Simulation summary

Within WC, a two-dimensional structure of tantalum disulfide (R$\bar{3}$m) (3 ML) is found to have a D(E$_{F}$) of 0.470 states/eV per atom.